We ran MACE-MPA-0 (machine-learned potential) on HfTiSnSiO8 (space group Pmmm, #47) and found that its G_Hill is 102.0 GPa, its isotropic Young's modulus in the Voigt–Reuss–Hill (VRH) scheme is 263.5 GPa, its Poisson's ratio (Voigt–Reuss–Hill average) is 0.292, its longitudinal wave velocity of the polycrystalline aggregate is 7.458 km/s, its polycrystalline transverse sound velocity is 4.045 km/s and its Debye temperature Θ_D from the average sound velocity is 602.0 K. We ran DFT (PBEsol) on La2MnSb4 (space group P-4m2, #115) and found that its V/N is 27.6 Å^3/atom. We ran DFT (PBE) on LuFe2 (space group Fd-3m, #227) and found that its net magnetic moment μ is 0.95 Bohr magnetons per atom. In the lab, LuFe2 (Fd-3m) shows a saturation moment per atom of 0.99 μB (C15). When ordered Sn0.3Ge0.4Si0.3 (space group Cm, #8) (+0.8% equibiaxial strain in (100)) is calculated with GFN1-xTB (tight binding), the V/N is 26.1 Å^3/atom. We ran DFT (PBEsol) on ordered Ta0.5Nb0.5Co2 (space group R-3m, #166) (-2% axial strain in the [1-100] direction) and found that its net magnetic moment μ is 0.04 Bohr magnetons per atom. When Ir2NiCuAl8 (space group C222, #21) is calculated with DFT (PBEsol), the enthalpy of formation is -0.48 eV per atom. When Ba3Ag2 (space group R-3, #148) is calculated with MACE-MPA-0 (machine-learned potential), the V/N is 41.6 Å^3/atom. When Cd6Hg2MgZnTe10 (space group Pm, #6) is calculated with DFT (PBE), the V/N is 35.5 Å^3/atom.